CrN2Nb2Ru (P4mm) by HSE06 hybrid DFT => density of states within about 0.4 eV of the Fermi level 0.332 states/eV per atom
rock-salt CTi, lutetium atom occupying a titanium lattice site (Lu_{Ti}), 1 in 16 by r2SCAN meta-GGA => density of states within about 0.4 eV of the Fermi level 0.152 states/eV per atom
Co2FeSi (Fm-3m), niobium atom occupying an iron lattice site (Nb_{Fe}), 1 in 8 by DFT-LDA => density of states within about 0.4 eV of the Fermi level 1.194 states/eV per atom, net spin moment of the cell 35.52 μB, largest spin moment on one atom 2.574 μB
La2ZnN2 (I4/mmm), Al substituting for Zn, 1 in 5 by r2SCAN+SOC => density of states within about 0.4 eV of the Fermi level 0.252 states/eV per atom